Computed values

Q: What does DFT (LDA) give for zinc telluride [R3m]?
A: The theoretical VBM–CBM gap is 1.32 eV.
Experiment gives ZnTe (phase not stated) a band gap of 2.26 eV (300 K, direct; zincblende and wurtzite not distinguished).

Task: estimate the sX-LDA result for Be₂Si₂P₃Sb [C2].
Answer: theoretical VBM–CBM gap 1.04 eV

Q: What does HISS give for D019 Co₃Mo [P6₃/mmc] (-1% axial strain in the [11̄00] direction)?
A: The theoretical VBM–CBM gap is 0.00 eV.

Q: What does HSE06+D3 give for Sb₄TeSe₃Cl₄ [P3m1]?
A: The theoretical VBM–CBM gap is 1.64 eV.

Task: estimate the HSE06+D3(BJ) result for C5H5Cl3Ti [P21/m] (at 0.5 GPa).
Answer: theoretical VBM–CBM gap 3.80 eV

Q: What does N12 give for cesium vanadium trichloride [P6₃/mmc] (under biaxial strain of +1% in the (0001) plane) (remark: doubtful: the run may have ended in a false, metastable or unconverged electronic or spin state)?
A: The theoretical VBM–CBM gap is 0.00 eV.

Q: What does RS-DDH give for FeCsF₆ [R3̄]?
A: The theoretical VBM–CBM gap is 5.31 eV.

Q: What does WC give for RuGe₂ [P4/mmm]?
A: The theoretical VBM–CBM gap is 0.00 eV.

Task: estimate the DFT-HSE06 result for TiGe [P4/mmm].
Answer: theoretical VBM–CBM gap 0.00 eV

Q: What does DFT (LDA) give for FeCo6Sb [P4/mmm]?
A: The theoretical VBM–CBM gap is 0.00 eV.

Task: estimate the DFT-HSE06 result for CdSe [Fm-3m] (-1.5% uniaxial strain along [001]) (remark: doubtful).
Answer: theoretical VBM–CBM gap 0.30 eV
When unstrained CdSe (wurtzite, P63mc) is measured, the band gap is 1.75 eV (300 K).

Task: estimate the DFT-r2SCAN result for NbTaK₂O₆ [Imm2].
Answer: theoretical VBM–CBM gap 2.45 eV
In the lab, KTa0.5Nb0.5O3 (alloy) shows a band gap of 3.6 eV.

Task: estimate the PBEsol+DMFT result for CuCoRhTi [Pmmm].
Answer: theoretical VBM–CBM gap 0.00 eV

Q: What does GLLB-SC give for BiAlB2O6 [C2] (+3.38% shear strain between [100] and [010])?
A: The theoretical VBM–CBM gap is 7.08 eV.

Task: estimate the DFT-r2SCAN result for AgCuInGaSe4 [I-4] (+2% biaxial strain in the (100) plane).
Answer: theoretical VBM–CBM gap 0.29 eV

Task: estimate the LAK result for Cu6InSn [P-6m2].
Answer: theoretical VBM–CBM gap 0.00 eV